{"compound": "LiSc₂Ga₂", "space_group": "P4/mbm", "system": "Y_Sc, site fraction 1/12", "method": "PBE", "density of states within about 0.4 eV of the Fermi energy [states/eV per atom]": 0.749}
{"compound": "PtCu₅", "space_group": "P-3m1", "system": "Fe_Cu (site 3 of 3), with 20% iron", "method": "r2SCAN", "density of states within about 0.4 eV of the Fermi energy [states/eV per atom]": 0.756}